modified-fluorite RuO2 by r²SCAN → closest Ru–O contact distance 1.98 Å
cesium sodium aluminum arsenide Cs2NaAlAs2 [No. 72] by r²SCAN+rVV10 → closest Al–As contact distance 2.54 Å, closest Na–As contact distance 2.96 Å, closest Cs–As contact distance 3.58 Å
lanthanum tin nitride La5Sn2N2 [No. 123] by r²SCAN+rVV10 → closest La–N contact distance 2.40 Å, closest La–Sn contact distance 3.31 Å
francium iron fluoride Fr2Fe3F8 [No. 12] by r²SCAN+U → closest Fe–F contact distance 2.02 Å, closest Fr–F contact distance 2.90 Å
Ce3Pt3In2Sn intermetallic [No. 38] by r²SCAN → closest Pt–Sn contact distance 2.78 Å, closest Pt–In contact distance 2.82 Å, closest Ce–Pt contact distance 3.08 Å
K2Np2PuS6 [C2/m] by r²SCAN+rVV10 → closest Pu–S contact distance 2.73 Å, closest Np–S contact distance 2.77 Å, closest K–S contact distance 3.21 Å
CoMnFeP3O12 [No. 6] by r²SCAN+U → closest P–O contact distance 1.51 Å, closest Co–O contact distance 1.84 Å, closest Mn–O contact distance 1.86 Å, closest Fe–O contact distance 1.90 Å
KInS2O8 [No. 12] by r²SCAN → closest S–O contact distance 1.44 Å, closest In–O contact distance 2.12 Å, closest K–O contact distance 2.83 Å
Ba4Sr3Ca4 [C2/m] by r²SCAN → d_NN(Ca–Ca) 4.00 Å, closest Sr–Ca contact distance 4.04 Å, d_NN(Ba–Ba) 4.08 Å, d_NN(Sr–Sr) 4.08 Å
HTeO3 [Pna21] by r²SCAN+rVV10 → closest H–O contact distance 0.99 Å, closest Te–O contact distance 1.87 Å
lithium copper oxide Li4CuO3 [No. 9] by r²SCAN → closest Cu–O contact distance 1.82 Å, closest Li–O contact distance 1.88 Å
NiPd3Al4 intermetallic [No. 123] by r²SCAN → closest Ni–Al contact distance 2.52 Å, closest Pd–Al contact distance 2.63 Å
C24H20CdN10O6 [No. 2] by r²SCAN+rVV10 → closest O–H contact distance 0.98 Å, closest C–H contact distance 1.08 Å, closest C–N contact distance 1.17 Å, closest O–N contact distance 1.30 Å, d_NN(C–C) 1.37 Å, closest Cd–N contact distance 2.25 Å
La8CoRuPt2 intermetallic [No. 10] by r²SCAN → closest La–Co contact distance 2.75 Å, closest La–Ru contact distance 2.82 Å, closest La–Pt contact distance 2.88 Å
C15H16N2OS [No. 4] by r²SCAN+rVV10 → closest C–H contact distance 1.08 Å, closest C–O contact distance 1.20 Å, closest C–N contact distance 1.27 Å, d_NN(C–C) 1.35 Å, closest C–S contact distance 1.80 Å
Ti2PtAl intermetallic [No. 216] by r²SCAN → closest Ti–Al contact distance 2.72 Å, closest Ti–Pt contact distance 2.72 Å, d_NN(Ti–Ti) 2.72 Å
CaIn8Bi6 [R-3] by r²SCAN+rVV10 → closest In–Bi contact distance 3.07 Å, closest Ca–Bi contact distance 3.39 Å
Ti4Rh3Pd intermetallic [No. 51] by r²SCAN → closest Ti–Rh contact distance 2.64 Å, closest Ti–Pd contact distance 2.69 Å
C4H5NO2S2 [No. 19] by r²SCAN+rVV10 → closest H–O contact distance 0.99 Å, closest H–N contact distance 1.02 Å, closest C–H contact distance 1.09 Å, closest C–O contact distance 1.21 Å, closest C–N contact distance 1.33 Å, closest C–S contact distance 1.67 Å
CH6N5NaO3 [No. 15] by r²SCAN+rVV10 → closest O–H contact distance 0.97 Å, closest N–H contact distance 1.02 Å, d_NN(N–N) 1.30 Å, closest O–N contact distance 1.32 Å, closest C–N contact distance 1.33 Å, closest Na–O contact distance 2.32 Å
Y5Ni3 intermetallic [No. 193] by r²SCAN → closest Y–Ni contact distance 2.86 Å
barium copper silicide BaCu3Si2 [No. 12] by r²SCAN → closest Cu–Si contact distance 2.35 Å, closest Ba–Si contact distance 3.27 Å
Nb3Zn intermetallic [No. 221] by r²SCAN → d_NN(Nb–Nb) 2.89 Å, closest Nb–Zn contact distance 2.89 Å
Sc6RhIr5 intermetallic [No. 65] by r²SCAN → closest Sc–Ir contact distance 2.78 Å, closest Sc–Rh contact distance 2.78 Å